Computed values

Formula  Symmetry  System  Theory  Remark  Result
wurtz-stannite Cu<sub>2</sub>ZnSiS<sub>4</sub>  -  uniaxially strained by +1.5% along [001]  DFT (PBEsol)  -  E(ε) − E(0) 1.832 meV/atom; uniaxial tensile stress (negative in compression) 2.222 GPa
ordered Sn<sub>0.1</sub>Ge<sub>0.3</sub>Si<sub>0.6</sub>  R3m  +1.2% equibiaxial strain in (0001)  DFT (PBEsol)  -  E(ε) − E(0) 3.381 meV/atom; average in-plane stress (σ<sub>xx</sub> + σ<sub>yy</sub>)/2 (tensile > 0) 2.030 GPa
LiNbO3-type ZnGeO3  R3c  -2% uniaxial strain along [11-20]  rigid-ion Morse (force field)  -  E(ε) − E(0) 3.965 meV/atom; uniaxial tensile stress (negative in compression) -6.740 GPa
MgZn<sub>4</sub>Se<sub>2</sub>Te<sub>3</sub>  I-4m2  uniaxially strained by -2.4% along [001]  r2SCAN meta-GGA  -  E(ε) − E(0) 1.885 meV/atom; uniaxial tensile stress (negative in compression) -0.905 GPa
Si<sub>7</sub>C  Pmm2  uniaxially strained by -2.4% along [010]  mBEEF  -  E(ε) − E(0) 7.075 meV/atom; uniaxial tensile stress (negative in compression) -5.537 GPa
double perovskite MgLa<sub>2</sub>GeO<sub>6</sub>  -  uniaxially strained by +2% along [11-20]  DFT-LDA  -  E(ε) − E(0) 2.822 meV/atom; uniaxial tensile stress (negative in compression) 4.903 GPa
ordered Hg<sub>0.5</sub>Zn<sub>0.5</sub>S  Pna2<sub>1</sub>  +2% equibiaxial strain in (001)  r2SCAN meta-GGA  -  E(ε) − E(0) 6.669 meV/atom; average in-plane stress (σ<sub>xx</sub> + σ<sub>yy</sub>)/2 (tensile > 0) 2.333 GPa
Hg<sub>2</sub>Cd<sub>2</sub>Se<sub>3</sub>Te  Pm  +0.75% equibiaxial strain in (100)  DFT (PBEsol)  -  E(ε) − E(0) 0.826 meV/atom; average in-plane stress (σ<sub>xx</sub> + σ<sub>yy</sub>)/2 (tensile > 0) 0.587 GPa
CaBi  P63/mmc  +1.6% biaxial strain in the (0001) plane  vdW-DF3-opt2  doubtful  E(ε) − E(0) 4.345 meV/atom
Al<sub>2</sub>B<sub>3</sub>N<sub>5</sub>  I-4m2  +2% equibiaxial strain in (100)  r2SCAN meta-GGA  -  E(ε) − E(0) 13.44 meV/atom; average in-plane stress (σ<sub>xx</sub> + σ<sub>yy</sub>)/2 (tensile > 0) 14.26 GPa
coesite (SiO<sub>2</sub>)  -  -1.2% equibiaxial strain in (100)  BKS (force field)  -  E(ε) − E(0) 2.343 meV/atom; average in-plane stress (σ<sub>xx</sub> + σ<sub>yy</sub>)/2 (tensile > 0) -2.713 GPa
CsCuSe (cesium copper selenide)  Cmcm  uniaxially strained by +2.4% along [100], zero transverse strain  MACE-MPA-0+D3(BJ) (machine-learned potential)  -  E(ε) − E(0) 1.433 meV/atom; uniaxial tensile stress (negative in compression) 0.520 GPa
wurtzite ZnTe  P63mc  +3.6% shear strain between [1-100] and [11-20]  r2SCAN meta-GGA  -  E(ε) − E(0) 2.851 meV/atom; shear stress 0.889 GPa
3R-WS<sub>2</sub>  R3m  uniaxially strained by +1.2% along [11-20]  GFN1-xTB (tight binding)  doubtful: it relaxed to a cell whose proportions differ from the given one's by over 8%  E(ε) − E(0) 1.451 meV/atom; uniaxial tensile stress (negative in compression) 2.237 GPa
CoCu<sub>5</sub> intermetallic  P4/mmm  uniaxially strained by +0.75% along [001]  MEAM (force field)  -  E(ε) − E(0) 0.186 meV/atom; uniaxial tensile stress (negative in compression) 0.679 GPa
InAl7N5AsP2  Pm  -2% uniaxial strain along [010]  r2SCAN+D3(BJ)+SOC  -  E(ε) − E(0) 3.420 meV/atom; uniaxial tensile stress (negative in compression) -4.007 GPa